crystal & symmetry & case & method & remark & result \\
\hline
monoclinic ZrO2 & P21/c & N on O's site next to a vacancy of O, in its lowest form at each charge & HSE & not checked against measurements & (+1/0) level relative to the valence band maximum 4.01 eV; dε(+1/0)/dP, referenced to the VBM -4 meV/GPa; rate of change with pressure of E_C − E_T for the (+1/0) level 1 meV/GPa \\
Cr on W's site beside an adatom of H in free-standing monolayer 2H-WSe2 & - & - & dielectric-dependent range-separated hybrid r2SCAN & the same atoms are lower as another defect; such values missed their lab check & (-1/-2) level relative to the valence band maximum 2.69 eV; (-1/-2) level's depth below the conduction band minimum -0.12 eV; ε(-1/-2) − E_vac -3.07 eV \\